1. La2PdZn4Ga3 (space group P-4m2): HSE06 D(E) averaged from about 0.4 eV below to about 0.4 eV above E_F 0.347 states/eV per atom
2. BaRh3Ge2 (space group Imma): optPBE-vdW D(E) averaged from about 0.4 eV below to about 0.4 eV above E_F 0.413 states/eV per atom
3. Ti4Ni7Ge6 (space group Im-3m): LDA D(E) averaged from about 0.4 eV below to about 0.4 eV above E_F 0.894 states/eV per atom
4. La3ScSn12 (space group P4/mmm): v2-sregTM D(E) averaged from about 0.4 eV below to about 0.4 eV above E_F 0.567 states/eV per atom